r²SCAN+rVV10 run on I4/mcm Ba3SiO5(112) on P21/m PbTi3O7(100) finished: ideal work of separation (W_sep) = 0.89 J/m², closest atomic contact across the interface = 2.19 Å, potential step due to the interface dipole = -1.81 eV
r²SCAN with hybrid band edges run on amorphous Al2Be2O5 on GaN (remark: a learned potential made the glass) finished: valence band step from Al2Be2O5 to GaN = 1.729 eV
r²SCAN+rVV10 with HSE06 band edges run on Fm-3m ErAs(100) on P42/mnm TiO2(100) (remark: this method failed a lab check: a barrier's change between two metals on one substrate; 4f levels left out) finished: Schottky barrier height for electrons = 0.47 eV, Schottky barrier height for holes = 2.91 eV
dielectric-dependent PBE0 run on a-NdTaO4 on GaN (remark: a learned potential made the glass; 4f levels left out) finished: calculated gate dielectric bandgap = 5.914 eV
r²SCAN+rVV10 run on cubic LaMg2(111)/trigonal Ta2C(0001) stack finished: ideal work of separation (W_sep) = 3.06 J/m², closest atomic contact across the interface = 2.96 Å, interfacial contact potential = -1.21 eV
r²SCAN+rVV10 with HSE06 band edges run on Fm-3m YH2(110) on C2/m As2Te3(001) (remark: this method failed a lab check: a barrier's change between two metals on one substrate) finished: Schottky barrier height for electrons = -0.07 eV, Schottky barrier height for holes = 0.74 eV
r²SCAN+rVV10 run on cubic InAs(110)/SiO2(100) [P41212] stack finished: closest atomic contact across the interface = 1.83 Å
r²SCAN+rVV10 run on hexagonal Ti3SiC2(0001)/cubic Rb2S(111) stack finished: closest atomic contact across the interface = 2.58 Å
r²SCAN+rVV10 run on cubic Ag(110)/triclinic HfZrO4(101) [baddeleyite (-101)] stack (remark: this method failed a lab check: work of separation) finished: ideal work of separation (W_sep) = 0.83 J/m²
r²SCAN with HSE06 band edges run on interface between YRh and Si(110) (remark: this method failed its lab check) finished: Schottky barrier height for electrons = 0.55 eV, Schottky barrier height for holes = 0.57 eV
r²SCAN+rVV10 run on trigonal GeO2(10-10)/1L WS2 stack (remark: this method missed its lab check) finished: ion-clamped dielectric constant of the film perpendicular to its plane = 2.99
r²SCAN+rVV10 run on monoclinic HfZrO4(10-2)/cubic CoSi2(110) stack (remark: an idealized interface; this method failed its lab check) finished: clamped-ion inverse interface capacitance = 1.6 m²/F, added EOT (electronic response only) = 0.5 Å